DFT results

Within r²SCAN+rVV10, UIn2I4Cl2 (C2/m) is found to have a spin splitting between the valence band edges of 0.60 eV and an energy of the other spin channel's band edge above the conduction band minimum of 0.86 eV.

Within r2SCAN, PbNaK2F8 (P2/m) is found to have a spin splitting between the valence band edges of 0.06 eV and an energy of the other spin channel's band edge above the conduction band minimum of 1.70 eV.

Within r²SCAN+U, MnSe2O6 (P21/c) is found to have a spin splitting between the valence band edges of 0.24 eV and an energy of the other spin channel's band edge above the conduction band minimum of 0.89 eV.

Within r²SCAN+U, UCdF6 (Fm-3m) is found to have a spin splitting between the valence band edges of 3.33 eV and an energy of the other spin channel's band edge above the conduction band minimum of 0.82 eV.

EuSbO4 (P21/c) was studied in r2SCAN, where its spin splitting between the valence band edges equals 0.77 eV and its energy of the other spin channel's band edge above the conduction band minimum equals 1.99 eV.

Within r2SCAN, P3TeO9 (Cc) is found to have a spin splitting between the valence band edges of 1.56 eV and an energy of the other spin channel's band edge above the conduction band minimum of 1.57 eV.

Within r²SCAN+U, FeVP2O8 (P1) is found to have a spin splitting between the valence band edges of 1.27 eV and an energy of the other spin channel's band edge above the conduction band minimum of 0.03 eV.

Within r²SCAN+U+rVV10, KNiCoCl6 (P312) is found to have a spin splitting between the valence band edges of 0.26 eV and an energy of the other spin channel's band edge above the conduction band minimum of 0.00 eV.

Within r²SCAN+U, KAgNpBr6 (P-31c) is found to have a spin splitting between the valence band edges of 0.08 eV and an energy of the other spin channel's band edge above the conduction band minimum of 0.83 eV.

AlCdCe3S7 (P63) was studied in r2SCAN, where its spin splitting between the valence band edges equals 1.27 eV and its energy of the other spin channel's band edge above the conduction band minimum equals 0.60 eV.

KAgNpS3 (Cmcm) was studied in r2SCAN, where its spin splitting between the valence band edges equals 0.42 eV and its energy of the other spin channel's band edge above the conduction band minimum equals 0.84 eV.

Within r²SCAN+U+rVV10, NiSiF6·6H2O (R-3) is found to have a spin splitting between the valence band edges of 0.28 eV and an energy of the other spin channel's band edge above the conduction band minimum of 0.20 eV.

CrTi3V2P6O24 (R3) was studied in r²SCAN+U, where its spin splitting between the valence band edges equals 0.25 eV and its energy of the other spin channel's band edge above the conduction band minimum equals 0.09 eV.

CuTi3Sn2P6O24 (P1) was studied in r²SCAN+U, where its spin splitting between the valence band edges equals 0.18 eV and its energy of the other spin channel's band edge above the conduction band minimum equals 0.62 eV.

MgTiWP3O12 (Cc) was studied in r²SCAN+U, where its spin splitting between the valence band edges equals 0.85 eV and its energy of the other spin channel's band edge above the conduction band minimum equals 0.84 eV.

Within r²SCAN+U, Sn2PuTlI8 (P2/m) is found to have a spin splitting between the valence band edges of 0.09 eV and an energy of the other spin channel's band edge above the conduction band minimum of 1.13 eV.

Within r2SCAN, Yb3O4Br (Cmcm) is found to have a spin splitting between the valence band edges of 0.50 eV and an energy of the other spin channel's band edge above the conduction band minimum of 3.74 eV.

Within r²SCAN+U, CrCs2IF6 (I4/mmm) is found to have a spin splitting between the valence band edges of 0.71 eV and an energy of the other spin channel's band edge above the conduction band minimum of 0.36 eV.

GdB3O6 (C2/c) was studied in r2SCAN, where its spin splitting between the valence band edges equals 0.10 eV and its energy of the other spin channel's band edge above the conduction band minimum equals 1.57 eV.

TiLa3Se6 (Cmc21) was studied in r²SCAN+rVV10, where its spin splitting between the valence band edges equals 1.44 eV and its energy of the other spin channel's band edge above the conduction band minimum equals 0.25 eV.

Within r²SCAN+U, Cu5SnO10B2 (P21/c) is found to have a spin splitting between the valence band edges of 0.09 eV and an energy of the other spin channel's band edge above the conduction band minimum of 0.11 eV.

Within r²SCAN+U, VSnCaF6 (P-31c) is found to have a spin splitting between the valence band edges of 2.37 eV and an energy of the other spin channel's band edge above the conduction band minimum of 0.10 eV.

PuFeHgO6 (P-31c) was studied in r²SCAN+U, where its spin splitting between the valence band edges equals 0.15 eV and its energy of the other spin channel's band edge above the conduction band minimum equals 0.33 eV.

CuV2P4O14 (P21/c) was studied in r²SCAN+U, where its spin splitting between the valence band edges equals 1.36 eV and its energy of the other spin channel's band edge above the conduction band minimum equals 2.12 eV.